DFT results

one-shot HSE06 on r²SCAN+rVV10 orbitals and geometries predicts that the 10-cation-layer rutile (P42/mnm) GeO₂(101) slab in vacuum (bare) (remark: not checked against measurements; the k-mesh can miss a band edge) has an ionization energy averaged over both surfaces of 8.66 eV, a mean of the top- and bottom-surface EAs of 5.22 eV and a calculated electronic band gap (counting any surface states) of 3.45 eV.
r²SCAN+rVV10 predicts that the 6-cation-layer rutile (P42/mnm) TiO₂(100) slab in vacuum (2×2 cell, with 1 × (3 O replaced by 2 N) on each face per 54 Å² cell) (remark: the same calculation in HSE06 missed its lab check; the k-mesh can miss a band edge) has an ionisation energy I from bulk Ev at the face with higher E_vac of 7.39 eV and a depth of the bulk valence band maximum below the lower of the two surface vacuum levels of 7.35 eV.
r²SCAN+rVV10 gives an unsupported 6-cation-layer (111) slab cleaved from ferroelectric o-HfO₂ (Pca21) (polar axis c, with 1 × (OH⁻ added on the positive face and H⁺ added on the negative face), doped with 1 Al for Hf and 1 interstitial H per 45 Å² cell, dopants in the outermost cation layer at the polarization's positive face) (remark: not checked against measurements; sensitive to the arrangement of H; the k-mesh can miss a band edge) an IP of the P+ surface of 6.88 eV, an ionization energy (IE) at the face with negative polarization charge of 6.18 eV, an electron affinity (EA) on the face with positive polarisation charge of 2.27 eV, an electron affinity E_vac − EC on the side with negative bound polarization charge of 1.57 eV and a calculated electronic band gap (counting any surface states) of 4.62 eV.
r²SCAN+rVV10 gives an m-Hf₀.₅Zr₀.₅O₂ (001) slab in vacuum (P21/c, 6 cation layers) (Hf and Zr in alternate planes, with 4 H2O taken up on each face per 27 Å² cell) (remark: the same calculation in HSE06 missed its lab check; some molecules are loosely bound and turn easily; sensitive to the arrangement of H; the k-mesh can miss a band edge) a depth of the bulk valence band maximum below the lower of the two surface vacuum levels of 6.69 eV.
one-shot HSE06 on r²SCAN+rVV10 orbitals and geometries gives an m-ZrO₂ (1̄11) slab in vacuum (P21/c, 6 cation layers) (2×1 cell, bare, doped with 1 Si for Zr per 89 Å² cell, dopants in the second cation layer) (remark: not checked against measurements; the k-mesh can miss a band edge) an ionization energy (IE) on the side nearer the dopant atoms of 7.54 eV, an ionisation energy of the far face of 7.60 eV, an electron affinity of the surface near the dopants of 2.45 eV, an electron affinity χ on the far side of the film of 2.51 eV and a calculated electronic band gap (counting any surface states) of 5.09 eV.
r²SCAN+rVV10 gives an unsupported 6-cation-layer (111) slab cleaved from ferroelectric o-Hf₀.₅Zr₀.₅O₂ (Pca21) (polar axis c, Hf and Zr in alternate planes, with 1 × (OH⁻ added on the positive face and H⁺ added on the negative face), doped with 2 La for Hf and 1 O vacancy per 45 Å² cell, dopants in the outermost cation layer at the polarization's positive face) (remark: not checked against measurements; sensitive to the arrangement of H; the k-mesh can miss a band edge) an IP of the P+ surface of 5.61 eV, an ionization energy (IE) at the face with negative polarization charge of 6.28 eV, an electron affinity (EA) on the face with positive polarisation charge of 1.23 eV, an electron affinity E_vac − EC on the side with negative bound polarization charge of 1.90 eV and a calculated electronic band gap (counting any surface states) of 4.38 eV.
one-shot HSE06 on r²SCAN+rVV10 orbitals and geometries predicts that an unsupported 6-cation-layer (111) slab cleaved from ferroelectric o-HfO₂ (Pca21) (polar axis c, 1×2 cell, with 2 × (OH⁻ added on the positive face and H⁺ added on the negative face), doped with 2 Y for Hf and 1 O vacancy per 90 Å² cell, dopants in the outermost cation layer at the polarization's negative face) (remark: not checked against measurements; sensitive to the arrangement of H; the k-mesh can miss a band edge) has an IP of the P+ surface of 7.27 eV, an ionization energy (IE) at the face with negative polarization charge of 6.43 eV, an electron affinity (EA) on the face with positive polarisation charge of 1.89 eV, an electron affinity E_vac − EC on the side with negative bound polarization charge of 1.05 eV and a calculated electronic band gap (counting any surface states) of 5.37 eV.
HSE06 on r²SCAN+rVV10 geometries predicts that a vacuum-separated HfO₂ (100) slab containing 8 cation planes and constructed from the tetragonal structure (space group P42/nmc) (indexed on a 3.6 × 3.6 × 5.2 Å cell, with 1 × (O replaced by 2 F) on each face per 37 Å² cell) (remark: this method missed its lab check; it may have no barrier to the lower form; only metastable; the k-mesh can miss a band edge) has an IP (bulk VBM, average of both sides) of 9.15 eV.